Calculated properties

According to rev-vdW-DF2//r2SCAN+rVV10, the reaction Hf(SCH3)4* → Hf vacancy + Hf(SCH3)4(g) at a top Hf atom (originally bonded to 6 F; already out on the surface, 6.3 Å from its lattice site) on fluorinated m-HfO2(-111), F areal density 18.3 × 10¹⁴ cm⁻² (rebuilt surface, 1.31 nm² simulation cell) (remark: not checked against measurements; includes a rearrangement of the surface; the surface has many rebuilt forms, and lower ones may exist; the surface is metastable, as it has a lower form) has a desorption energy of the etch product of 3.07 eV.